Computed values

r²SCAN+rVV10 predicts that Pm-3m LaAlO3(110) on R3c BiAlO3(11-20) has a minimum interfacial distance of 1.92 angstrom.
r²SCAN+rVV10 gives NaCl(100) with a Ni3Sn4(001) overlayer, lattice match 2 a minimum interfacial distance of 2.74 angstrom and an interfacial dipole shift of 1.03 eV.